Simulation summary

Q: What does r²SCAN+rVV10 give for a free-standing (001) film of 3 cation layers cut from polar orthorhombic (Pca21) Hf0.5Zr0.5O2 (polar axis c, Hf and Zr in alternate planes, 1×2 cell, with 1 × (O²⁻ added on the positive face and O²⁻ taken off on the negative face) per 53 Å² cell, faces named by its polarization as cut) (remark: not checked against measurements; the film left that phase as it relaxed, and what it became depends on the search)?
A: The cation sublattice layer spacing L1–L2 (L1 at the positive face of the polarization P) is 2.596 Å and the cation sublattice layer spacing L2–L3 (L1 at the positive face of the polarization P) is 2.704 Å.

Q: What does r²SCAN+rVV10 give for initially bare Si0.5Ge0.5(100), with buckled dimers (p(2×2)), after adsorbing 9.8 Br per nm² (1.23 nm² cell) (remark: a rebuilt layer, which a real surface needn't reach; one random arrangement of the alloy)?
A: The q_Ge from Bader analysis before modification, averaged over surface Ge that will bond to 1 added Br is 0.02 e, the post-modification mean Bader charge of surface Ge bound to 1 added Br is 0.19 e, the mean length of the intact back bonds to Ge, Si before the modification (surface Ge bonded to 1 Br of the added atoms) is 2.492 Å and the mean length of the intact back bonds to Ge, Si after the modification (surface Ge bonded to 1 Br of the added atoms) is 2.453 Å.

Q: What does LDA give for wurtzite Al0.75Sc0.25N with Mg on 2.08% of the cation sites and Hf on 2.08% of the cation sites (stress-free, one quasi-random Al34Sc12HfMgN48 cell) (remark: the same calculation in r2SCAN+rVV10 missed its lab check)?
A: The ε∞ perpendicular to c is 5.22 and the ε∞,∥ is 5.49.

Task: estimate the ωB97M-V without VV10//ωB97X-D3(BJ) result for gaseous PhOMe (name: anisole).
Answer: permanent dipole moment 1.26 D and α_iso (static, electronic) 13.2 Å3

Task: estimate the r²SCAN-D4/SMD//B3LYP-D4 result for Ge-O bond breaking by HF(aq) in SiGe modeled as a GeH2(SiH3)-OH cluster (3 extra explicit H2O, [etchant] = 1 M, associative pathway) (remark: this method missed its lab check; the change with temperature is unreliable).
Answer: log10 of the pseudo-first-order Eyring rate constant per bond in s⁻¹ at 80 °C and 1 mol/L etchant 3.8

Q: What does r²SCAN give for Pb replacing Cu at the peak of the γ-surface path for a 1/6[11-2] displacement on (111) in cubic Cu (Fm-3m)?
A: The net atomic charge of Pb from Bader analysis, site nearest the fault plane is 0.13 e, the nearest-neighbor distance of Pb on the site nearest the fault plane is 2.614 Å, the net atomic charge of Pb from Bader analysis, far from the fault is 0.12 e, the nearest-neighbor distance of Pb far from the fault is 2.632 Å and the ΔV_rel at a site remote from the fault plane is 14.3 Å3.

Q: What does HSE06 give for B_O in A-type La2O3 (Wyckoff site 1a, neighbours La: 6, O: 6, mean distance 2.94 Å, each chemical potential equal to the energy per atom of the pure element) (remark: an unsure finite-size correction; not checked against measurements)?
A: The formation energy with the Fermi level at midgap is 3.63 eV, the q minimizing the formation energy E_f(q) at EF = Eg/2 above the VBM is 5 e and the defect formation energy ΔHD,q (q = +5, EF = EV) is -9.55 eV.

Q: What does LAK on r²SCAN geometries give for a Zn atom (bonded to 4 O; 3.95 Å from the defect) at an O vacancy (charge +2; the missing O was bonded to 2 In and 1 Zn; nearest metals Zn at 2.4 Å, Zn at 2.8 Å, In at 2.9 Å, Ga at 3.9 Å and Zn at 4.0 Å) in amorphous InGaZnO4 of low density (4.75 g/cm³) (remark: such values missed their lab check; a learned potential made the glass; includes a lasting rearrangement of the glass; the sign means little, as η is near 1)?
A: The C_Q (e²qQ/h) of ⁶⁷Zn is 13.0 MHz.

Task: estimate the r²SCAN ΔSCF on r²SCAN+rVV10 geometries result for a Cl atom (bonded to 2 Ir of the surface) of reacted Cl2 (split into 2 × Cl (on Ir)) on p(2×2)-O/Ir(111) (0.25 ML, fcc hollow) (surface coverage 0.98 nm⁻²) (remark: not checked against measurements; other products may be lower).
Answer: Cl 2p3/2 core-level shift vs. Cl-bonded Cl in gaseous Cl2 (adsorbate-free surface work function added to the binding energy) -4.26 eV, initial-state contribution to the Cl 2p3/2 core-level shift relative to Cl bonded to Cl in gas-phase Cl2 (work function of the adsorbate-free surface added) -0.16 eV and core-hole screening component of the Cl 2p3/2 XPS shift relative to Cl-bonded Cl in gaseous Cl2 after adding the work function of the surface without the adsorbate -4.10 eV

Q: What does ωB97M-V//r²SCAN+rVV10 give for the ligand transfer F* + SiCl4 → Cl* + SiFCl3, which hands Cl to a top Hf atom (originally bonded to 5 F and 1 O) on amorphous HfO2 with 6.7 F/nm² (in-plane supercell area: 1.19 nm2) (remark: r2SCAN+rVV10 missed its lab check on barriers; one patch of a glass that a learned potential made; the surface is metastable, as it has a lower form)?
A: The activation energy from the adsorbed state is 0.81 eV, the transition-state energy relative to the separated reactants is 0.12 eV, the Ea,rev (from the adsorbed products) is 0.80 eV and the overall barrier including desorption (largest rise from any state to a later one) is 0.81 eV.

Q: What does r²SCAN+rVV10 give for Re on Mo's site in free-standing monolayer 2H-MoSe2 (remark: such values missed their lab check)?
A: The (0/1+) thermodynamic transition level above the valence band edge is 1.05 eV, the donor ionization energy (0/1+) is 0.52 eV, the ε(+1/0) vs. vacuum is -4.53 eV, the acceptor ionization energy (1-/0) is 1.79 eV, the (1-/0) thermodynamic transition level below the conduction band edge is -0.22 eV and the ε(0/-1) vs. vacuum is -3.79 eV.

Q: What does harmonic transition-state theory on optB88-vdW//rev-vdW-DF2 give for the surface reaction CCHCHCO(ads) + O(ads) → CCCHCO(ads) + OH(ads) on W(110) (remark: the same calculation in rev-vdW-DF2 missed its lab check on barriers; the barrier may be too low, as DFT didn't follow the whole path)?
A: The 200 °C forward rate constant per site at unit coverages, log10(k/s⁻¹) is -9.3, the 300 °C forward rate constant per site at unit coverages, log10(k/s⁻¹) is -5.3, the 400 °C forward rate constant per site at unit coverages, log10(k/s⁻¹) is -2.5 and the log10 kb (s⁻¹ per site, unit coverages) at 300 °C is 6.1.

Task: estimate the PBEsol + harmonic transition-state theory on rescaled r²SCAN geometries and vibrations result for diffusion of interstitial B in cubic tantalum carbide (TaC) (Fm-3m) (remark: not checked against measurements; most of the impurity would be trapped at vacancies, so a measured diffusivity would be lower).
Answer: log10 of the diffusion coefficient in m²/s at 100 °C -27.7, log10 of the diffusion coefficient in m²/s at 400 °C -18.4, log10 of the diffusion coefficient in m²/s at 800 °C -14.1, effective activation energy of diffusivity, −kB d(ln D)/d(1/T), at 400 °C 1.54 eV and base-10 logarithm of the Arrhenius prefactor for diffusion in m²/s at 400 °C -6.9

Task: estimate the r²SCAN + harmonic transition-state theory result for V_N near the Al2O3/Al0.25Ga0.75N(0001) interface (1.5 Å into the Al0.25Ga0.75N from interface 1, the Ga face, (0001), of Al0.25Ga0.75N against Al2O3, total charge +2, reaction: H in the N vacancy → the vacancy + H on a nearby anion) (remark: one path at one site in one model; the products have a lower arrangement; only H's modes are counted; no tunnelling; not checked against measurements).
Answer: hydrogen-to-deuterium isotope effect on the backward reaction rate at 125 °C 5.4 and hydrogen-to-deuterium isotope effect on the backward reaction rate at 400 °C 2.8

Q: What does PBEsol on HSE06 geometries give for Va_Sn in rutile SnO2 (P42/mnm) (charge -3, spin 1/2, about C1 symmetry, nucleus: Sn with 6 O at 1.93 to 2.12 Å, 2.1 Å from the atom with the most spin)?
A: The atomic spin population (Voronoi partitioning) is -0.005 electrons.

Task: estimate the optB88-vdW//rev-vdW-DF2 result for the surface reaction CH2(ads) + O(ads) → CH(ads) + OH(ads) on Ru(0001) (remark: the same calculation in rev-vdW-DF2 missed its lab check).
Answer: energy barrier measured from the isolated adsorbed reactants 1.33 eV

Task: estimate the harmonic transition-state theory on RPBE//rev-vdW-DF2 result for the conversion of adsorbed cyclopentadiene to surface-bound cyclopentadienyl and atomic hydrogen on the N/Ti-terminated (100) face of TiN (remark: the reactant is unbound in this method, so this means little).
Answer: log10 k_fwd (s⁻¹) at 200 °C 6.7, log10 k_fwd (s⁻¹) at 300 °C 7.7 and log10 k_fwd (s⁻¹) at 400 °C 8.5

Task: estimate the a collision-limit estimate on CCSD(T)//PBE0-D3(BJ) with Lindemann falloff result for the gas-phase reaction cyclo[C(O)CH2CHCHCHCHCHCH] → cyclo[C(O)CH2CHCHCHCHCCH] + H (remark: not checked against measurements; a species has a lower, rearranged form).
Answer: log10 of the upper limit to the rate constant in s⁻¹ at 300 °C in 100 Pa of N2 -20.4

Task: estimate the r²SCAN-D4/SMD//B3LYP-D4 with no outer waters and a literature proton hydration energy result for [In(HSO4)(H2O)5]2+ = [In(SO4)(H2O)5]+ + H+ (aqueous) (ligand, in any protonation state: sulfate) (remark: the same calculation in ωB97M-V/SMD missed its lab check; the method's mean absolute error on like measurements is 4.0 log units).
Answer: acid dissociation constant (pKa) at 25 °C -7.9

Task: estimate the r²SCAN result for B on Si's site next to interstitial O in diamond cubic Si (Fd-3m) (charge -1, C1 but nearly Cs symmetry, local vibrational mode: the highest of 5, an asymmetric Si-O-Si stretch).
Answer: harmonic frequency 1152 cm⁻¹, harmonic frequency calculated in the 64-atom host supercell with one k-point 1159 cm⁻¹ and harmonic vibrational frequency with ¹⁸O substituted for ¹⁶O at the defect O atom 1099 cm⁻¹

Q: What does r²SCAN give for Mo-substituted SnO2 (P42/mnm, 2.08% of the Sn sublattice, dopant concentration 5.7×10²⁰ cm⁻³) (periodic dopants in the neutral charge state, lattice vectors of the r2SCAN-relaxed undoped host, spin-orbit effects omitted) (remark: not checked against measurements; dopant states pin the Fermi level, so the carrier count is an estimate)?
A: The change in VBM energy due to doping, with the host atom cores as reference is -0.003 eV, the VBM spectral weight is 100 %, the Mo character of the VBM is 0.0 %, the minority-minus-majority spin splitting of the valence band maximum (VBM) is 0.002 eV, the host-core-aligned shift of the conduction band minimum (CBM) with doping is 0.070 eV and the fraction of spectral weight preserved at the conduction band edge is 98 %.

Task: estimate the optB88-vdW//rev-vdW-DF2 result for CHNH2(ads) → CHNH(ads) + H(ads) on Si-terminated CoSi2(111) (remark: not checked against measurements).
Answer: ΔEr (each adsorbed species calculated separately) -0.30 eV

Q: What does r²SCAN give for a free-standing 0.64 nm thick (110) film of IrAl (Pm-3m) (3 atomic layers, with 7.9 F atoms/nm² adsorbed in an ordered layer on the top face) (remark: this method missed its lab check on elements' work functions)?
A: The electron work function W, mean of the top and bottom sides is 5.65 eV.

Q: What does CCSD(T)//ωB97X-D3(BJ) give for the gas-phase ion-pair formation e⁻ + InMe2(CF3) → InMe(CF3)⁺ + CH3⁻ + e⁻ (remark: not checked against measurements)?
A: The thermochemical reaction threshold ΔE(0 K) is 9.48 eV.

Q: What does harmonic transition-state theory on RPBE//rev-vdW-DF2 give for the reaction Mo((CH3)3CN)2Cl2* + Zn(C2H5)* → Mo((CH3)3CN)2Cl* + Zn(C2H5)Cl* on Mo(110) (remark: the barrier may be far too high, as the path may not begin at the reactant's lowest pose; only an estimate, as no saddle converged; a reactant or product has no intact minimum)?
A: The 200 °C forward rate constant per site at unit coverages, log10(k/s⁻¹) is -1.6, the 300 °C forward rate constant per site at unit coverages, log10(k/s⁻¹) is 0.7 and the 400 °C forward rate constant per site at unit coverages, log10(k/s⁻¹) is 2.3.

Q: What does optB86b-vdW give for a bilayer of PtSSe (S-Pt-Se from the bottom) on H-MoTe2 in AbA CbA stacking (sites labeled bottom to top, uppercase for anions and lowercase for cations, strained to the same lattice parameter) (remark: not checked against measurements)?
A: The calculated band gap is 0.55 eV.

Task: estimate the CCSD(T)//PBE0-D3(BJ) result for the gas-phase reaction SbCl3(SMe2) → SbCl3 + Me2S (remark: not checked against measurements).
Answer: bond dissociation enthalpy, ΔH_298 36.7 kJ mol⁻¹

Task: estimate the rev-vdW-DF2 result for the band of the rock of OH2 bonded to Al (3 modes per cell) on AlN(0001), with OH on three in four of the top Al atoms and H2O on the rest (1.0 nm² cell) (remark: the slab has an unscreened polarization field).
Answer: intensity-weighted band center in the harmonic approximation 1128 cm⁻¹

Q: What does r²SCAN+rVV10 give for tetragonal (P42/nmc) HfO2 with Al on 3.12% of the cation sites, Gd on 3.12% of the cation sites and compensating vacancies on 1.56% of the O sites (stress-free, one quasi-random Hf30AlGdO63 cell) (remark: the tetragonal cell is distorted, and is tetragonal only on average)?
A: The ρ is 10.205 g cm⁻³ and the effective polar optical phonon frequency is 227 cm⁻¹.

Task: estimate the transition-state theory on optB88-vdW//r²SCAN+rVV10 result for butanethiol adsorbed on amorphous SiO2 with 4.1 Si-CH3 per nm² (1.45 nm² cell) (remark: not checked against measurements; one patch of a glass that a learned potential made; the slab may have a lower form).
Answer: Arrhenius desorption activation energy of the intact molecule at 250 °C 0.69 eV, base-10 logarithm of the rate constant for desorption of the intact molecule in s⁻¹ at 150 °C 8.6, base-10 logarithm of the rate constant for desorption of the intact molecule in s⁻¹ at 250 °C 10.1, base-10 logarithm of the rate constant for desorption of the intact molecule in s⁻¹ at 350 °C 11.2 and base-10 logarithm of the rate constant for desorption of the intact molecule in s⁻¹ at 450 °C 11.9

Q: What does r²SCAN molecular dynamics give for a recoiling O atom in Al2O3 (corundum structure, bonded to 4 Al, 190-atom cell at 0 K, kicked along [-0.57 1 -0.43 -0.25], 48° from pointing at a bonded neighbour, on a line that passes 1.1 Å from the O atom 4.5 Å ahead, one trajectory after a recoil of 32.6 eV)?
A: The recoil atom kinetic energy after 27.89 fs is 4.12 eV, the recoil atom kinetic energy after 42.28 fs is 0.10 eV, the recoil atom kinetic energy after 63.4 fs is 0.31 eV, the recoil atom kinetic energy after 92.27 fs is 0.16 eV, the recoil atom kinetic energy after 140.02 fs is 0.14 eV and the recoil atom kinetic energy after 211.27 fs is 0.09 eV.

Task: estimate the RPBE on r²SCAN geometries result for Ru_N in orthorhombic molybdenum nitride (MoN) (Pnma) (remark: not checked against measurements; the perfect host can distort, which makes this less sure).
Answer: solution energy of Ru relative to bulk Ru and N2 6.03 eV